[DFT (r2SCAN)] Pt4SiAs5Se2 [P21]: E_form = -0.57 eV atom⁻¹
[DFT (r2SCAN)] SrCuC [P-3m1]: E_form = -0.10 eV atom⁻¹
[DFT (r2SCAN)] Bi4Rh6O19 [P1]: E_form = -0.96 eV atom⁻¹
[r²SCAN+rVV10] Bi2Mg8Te5 [I-4m2]: E_form = -0.78 eV atom⁻¹
[r²SCAN+rVV10] Rb5Ba4Ta4O16 [Cmmm]: E_form = -2.88 eV atom⁻¹
[DFT (r2SCAN)] Ti3VC4 [Pm-3m]: E_form = -0.86 eV atom⁻¹
[DFT (r2SCAN)] Ru2Ir2Si3P [P21/c]: E_form = -0.70 eV atom⁻¹
[DFT (r2SCAN)] NiPdSi2 [P21/m]: E_form = -0.47 eV atom⁻¹
[DFT (r2SCAN)] ordered Rb1.5K0.5PdTeO5 [P21/m]: E_form = -1.32 eV atom⁻¹
[r²SCAN+rVV10] CdIr2Se4 [Fd-3m]: E_form = -0.45 eV atom⁻¹
[DFT (r2SCAN)] W2Os [P42/mnm]: E_form = 0.02 eV atom⁻¹
[DFT (r2SCAN)] LiCuMgSiSe2S2 [P-421m]: E_form = -0.96 eV atom⁻¹